Within PBEsol ΔSCF on r2SCAN geometries, an Al atom (bonded to 4 O at 1.77 to 1.85 Å; 3.6 Å into the amorphous Al2O3 from the electrode's outer plane) in a stack of a-Al2O3 between tungsten (110) contacts (remark: atoms' shifts narrowly missed their lab check; one small model of the interface; the stack has a lower, rebuilt form; the oxide's binding energies are probably too high) is found to have a core-level Al 2p binding energy (from the Fermi level, calibrated to one measured line) of 75.65 eV.
Within PBEsol ΔSCF on r2SCAN geometries, an Al atom (bonded to 4 O at 1.74 to 1.79 Å; 3.6 Å into the amorphous Al2O3 from the electrode's outer plane) in a stack of amorphous Al2O3 between TaN(001) electrodes with 4.8 more O per nm² (remark: atoms' shifts narrowly missed their lab check; one small model of the interface; the stack has a lower, rebuilt form; the oxide's binding energies are probably too high) is found to have a core-level Al 2p binding energy (from the Fermi level, calibrated to one measured line) of 74.89 eV.
Within r2SCAN ΔSCF, an Al atom (bonded to 8 Ti at 2.65 to 2.84 Å; in the electrode's outer plane) in a stack of Ti3AlC(001)/m-HfO2(001)/Ti3AlC(001) MIM structure (remark: atoms' shifts narrowly missed their lab check; one small model of the interface; the stack's own moments are left out) is found to have a core-level Al 2p binding energy (from the Fermi level, calibrated to one measured line) of 71.56 eV.
An Al atom (bonded to 3 O at 1.75 to 1.82 Å and 1 N at 1.89 Å; 2.1 Å into the amorphous Al2O3 from the electrode's outer plane) in a stack of TiN(001)/amorphous Al2O3/TiN(001) was studied in r2SCAN ΔSCF (remark: atoms' shifts narrowly missed their lab check; one small model of the interface; the stack has a lower, rebuilt form; the oxide's binding energies are probably too high), where its core-level Al 2p binding energy (from the Fermi level, calibrated to one measured line) equals 75.08 eV.
An Al atom (bonded to 3 O at 1.74 to 1.78 Å and 1 Pt at 2.45 Å; 2.1 Å into the amorphous Al2O3 from the electrode's outer plane) in a stack of a-Al2O3 between platinum (111) contacts was studied in r2SCAN ΔSCF (remark: atoms' shifts narrowly missed their lab check; one small model of the interface; the oxide's binding energies are probably too high), where its core-level Al 2p binding energy (from the Fermi level, calibrated to one measured line) equals 72.91 eV.